Compound; Space group; Theory; Result
SnNbHf; I4/mmm, no. 139; r2SCAN meta-GGA; "calculated density 10.34 g/cc; formation energy with respect to competing phases -2 meV/atom; E_coh 5.70 eV atom⁻¹; D(EF) 0.42 per eV per atom"
PbGe3S4; Pm, no. 6; r2SCAN+rVV10; "calculated density 5.20 g/cc; formation energy with respect to competing phases 55 meV/atom; E_coh 3.81 eV atom⁻¹"
Al4Cu3Co; P4/mmm, no. 123; r2SCAN meta-GGA; "calculated density 5.95 g/cc; formation energy with respect to competing phases 20 meV/atom; E_coh 4.15 eV atom⁻¹; D(EF) 0.16 per eV per atom"
Li2MgTl; Fm-3m; r2SCAN+rVV10; "calculated density 5.42 g/cc; formation energy with respect to competing phases 31 meV/atom; E_coh 2.07 eV atom⁻¹; D(EF) 0.29 per eV per atom"